DFT results

Within r²SCAN with the gap of HSE06, with independent particles, Cu2GeTeS2 in Imm2 is found to have an imaginary part of the film's refractive index at 365 nm of 1.06 and a real part of the film's complex refractive index at 365 nm of 3.11.
AlTa3B8 in P6/mmm was studied in r²SCAN, with independent particles, where its imaginary part of the film's refractive index at 365 nm equals 2.72 and its real part of the film's complex refractive index at 365 nm equals 2.41.
Within r²SCAN, with independent particles, GaMg3Li in Cmcm is found to have an imaginary part of the film's refractive index at 365 nm of 3.75 and a real part of the film's complex refractive index at 365 nm of 0.86.
NiSr2Si in Pmmn was studied in r²SCAN, with independent particles, where its imaginary part of the film's refractive index at 365 nm equals 1.80 and its real part of the film's complex refractive index at 365 nm equals 2.40.
HgCu2O4 in I41/a was studied in r²SCAN with the gap of HSE06, with independent particles, where its imaginary part of the film's refractive index at 365 nm equals 1.63 and its real part of the film's complex refractive index at 365 nm equals 3.70.
Within r²SCAN with the gap of HSE06, with independent particles, Co3Zn2O8 in P63mc is found to have an imaginary part of the film's refractive index at 365 nm of 0.91 and a real part of the film's complex refractive index at 365 nm of 2.81.
Within r²SCAN, with independent particles, NaB6 in Pm-3m is found to have an imaginary part of the film's refractive index at 365 nm of 0.07 and a real part of the film's complex refractive index at 365 nm of 2.25.
AuZr in Cmcm was studied in r²SCAN, with independent particles, where its imaginary part of the film's refractive index at 365 nm equals 2.16 and its real part of the film's complex refractive index at 365 nm equals 2.44.